Calculated properties

| Formula | Symmetry | System | Functional | Workfunction [eV] |
|---|---|---|---|---|
| monoclinic terbium zirconium nitride Tb₅ZrN₆(311) surface | C2/m | - | DFT (r2SCAN) | 2.1 |
| orthorhombic intermetallic Tb₅NiBi₂(001) surface | Pnma | - | DFT (r2SCAN) | 3.0 |
| hexagonal cesium scandium tantalum sulfide CsScTa₂S₆(0001) surface | P6₃/mcm | - | DFT (r2SCAN) | 1.9 |
| AcSnGe | Cmmm | (151) surface | DFT (r2SCAN) | 3.1 |